Simulation summary

* Al guest atoms at the symmetric (202̄1)[12̄10] tilt boundary of hcp Ru, with 1.39 solute atoms per square nanometre: PBEsol (remark: the same calculation in r2SCAN missed its lab check) segregation energy from its most stable site in bulk Ru (negative if bound) (most stable site) -0.63 eV